DFT results

Within DFT-PBEsol, Ga on B's site in cubic BAs [F-43m] (neutral) is found to have a Ga–As interatomic distance (4 closest As neighbours) of 2.29 angstrom and a k_stretch(Ga–As) for the 4 nearest As atoms of 11.7 eV/Å².